Calculated properties

| formula | symmetry | case | functional | harmonic mean of the directional hole effective masses [m_e] | strain energy Es [meV per atom] | tension-positive uniaxial stress [GPa] |
|---|---|---|---|---|---|---|
| WMoS2Se2 | #164 | uniaxial [1-100] strain of +0.5% | r2SCAN+D3(BJ) | 1.075 | 0.276 | 1.016 |